First-principles data

We ran DFT (PBEsol) on a two-dimensional structure of Se4SnW and found that its DOS within ~0.2 eV of E_F is 0.272 states/eV per atom.
When AgTaO3 [Pm-3m] (+4.5% biaxial strain in the (001) plane) is calculated with GLLB-SC, the reciprocal of the direction-averaged inverse hole effective mass is 1.696 m0.
We ran DFT (PBEsol) on CsCl-type CaTl and found that its E_f is -0.51 eV/atom. As measured, it has a formation enthalpy of -39 kcal/mol (CsCl type, 298 K).
We ran DFT (PBE) on F3NbRb [Pm-3m, No. 221] (at 12 gigapascals) and found that its DOS within ~0.2 eV of E_F is 1.016 states/eV per atom.
We ran DFT (r2SCAN) on Cd2MgS3 [P63mc, No. 186] and found that its unit-cell parameter a is 4.117 Å, its c lattice constant is 20.04 Å, its volumetric mass density is 3.900 g/cc, its average nearest-neighbor distance is 2.497 Å, its shortest S–X distance (X in the first shell) is 2.448 Å and its longest S bond length in the first coordination shell is 2.552 Å.
We ran DFT (PBE) on F4NaSc [R-3m, No. 166] (remark: without LO-TO splitting) and found that its ω_max(Γ) is 471 cm⁻¹.
When CuMgSe2 [P3m1, No. 156] is calculated with DFT (PBE), the volume is 23.8 Å^3/atom.
We ran PET-OMAD-S (machine-learned potential) on a sheet of MoSeTe and found that its lowest optical-branch frequency at the BZ center (negative for an imaginary mode) is 135.4 cm⁻¹.
When InSnSr [Pnma, No. 62] is calculated with DFT (PBEsol), the unit-cell parameter a is 7.781 Å, the length of lattice vector b is 4.779 Å, the c lattice constant is 9.498 Å, the volumetric mass density is 6.040 g/cc and the average nearest-neighbor distance is 3.115 Å.
We ran GFN1-xTB (tight binding) on ordered AlP0.75As0.25 [Cm, No. 8] ((001) plane strained biaxially by +3.6%) and found that its elastic strain energy is 18.55 meV atom⁻¹ and its average in-plane normal stress (+ tensile, − compressive) is 3.682 GPa.
When GdKO3Pd [C2/m, No. 12] is calculated with PBE+U, the E_f is -2.31 eV/atom.
When Cd5CoO6 [P3m1, No. 156] is calculated with DFT (PBEsol), the magnetic moment per atom is 0.26 Bohr magnetons per atom.